Simulation summary

crystal  system  functional  remark  transition-state energy of an earlier step on adsorption (relative to the separated reactants) [eV]
a-Al₂O₃ (7.2 OH/nm²)  reaction O-H* + SiHCl3 → O-SiHCl2* + HCl, lateral cell area: 1.11 nm²  HSE06-D3(BJ)//r2SCAN+rVV10  r2SCAN+rVV10 missed its lab check on barriers; a lower path may exist; an adduct forms first, over the path's highest saddle; one patch of a glass that a learned potential made; the slab has a lower form  -0.48